DFT results

Task: estimate the r2SCAN+D3(BJ)-ATM result for Au substituting for Ge in In2Ge2O7 (Fd-3m) (1 in 8).
Answer: net spin moment of the cell 1 μB and largest spin moment on one atom 0.354 μB

Q: What does r2SCAN give for a Ru dopant on a Pb site in pyrite-type PbO$_{2}$ (1 in every 8 substituted) (remark: doubtful: the moment doesn't fit the electron count, so bands are partly filled on this k-mesh)?
A: The net spin moment of the cell is 2.469 μB and the largest spin moment on one atom is 1.534 μB.

Q: What does PBEsol give for a neutral Ba interstitial in BaOsCoO$_{6}$ (P312) (27-site supercell) (remark: doubtful: the moment doesn't fit the electron count, so bands are partly filled on this k-mesh)?
A: The net spin moment of the cell is 0.852 μB and the largest spin moment on one atom is 0.178 μB.

Q: What does PBEsol give for a Nb dopant on a Mo site in K$_{2}$BaMo$_{2}$O$_{8}$ (R$\bar{3}$m) (1 in every 4 substituted)?
A: The net spin moment of the cell is 1 μB and the largest spin moment on one atom is 0.215 μB.

Q: What does r2SCAN+rVV10 give for a neutral Rh vacancy defect in FeRh$_{2}$Pt (P4/mmm) (32-site supercell) (remark: doubtful)?
A: The net spin moment of the cell is 33.99 μB.

Q: What does PBEsol give for a Nb dopant on a Sn site in wurtz-stannite Ag$_{2}$CdSnS$_{4}$ (1 in every 4 substituted)?
A: The net spin moment of the cell is 0.926 μB and the largest spin moment on one atom is 0.420 μB.

Task: estimate the LDA result for a neutral Mo vacancy defect in RbLaMo$_{2}$O$_{8}$ (P4/nnc) (24-site supercell).
Answer: net spin moment of the cell 2 μB and largest spin moment on one atom 0.504 μB

Q: What does LDA give for a Mo dopant on a Ti site in 1T-TiS$_{2}$ (1 in every 9 substituted) (remark: doubtful)?
A: The net spin moment of the cell is 0.419 μB and the largest spin moment on one atom is 0.182 μB.

Task: estimate the PBEsol result for a neutral Sc vacancy defect in ScIn$_{2}$N$_{3}$ (Immm) (30-site supercell) (remark: doubtful).
Answer: net spin moment of the cell 0.234 μB and largest spin moment on one atom 0.024 μB

Q: What does M06 give for Zr substituting for Cu in delafossite CuGaO2 (R-3m) (14.3% Zr)?
A: The net spin moment of the cell is 1 μB.

Task: estimate the r2SCAN+D3(BJ)-ATM result for a neutral In vacancy defect in ordered In$_{0.25}$Al$_{0.75}$P (P$\bar{4}$m2) (64-site supercell).
Answer: net spin moment of the cell 1.001 μB and largest spin moment on one atom 0.132 μB

Q: What does PBEsol give for a P dopant on an O site (site 3 of 6) in Cd$_{3}$In$_{2}$O$_{6}$ (R3m) (x_P = 5.56%) (remark: doubtful: the moment doesn't fit the electron count, so bands are partly filled on this k-mesh)?
A: The net spin moment of the cell is 0.875 μB and the largest spin moment on one atom is 0.267 μB.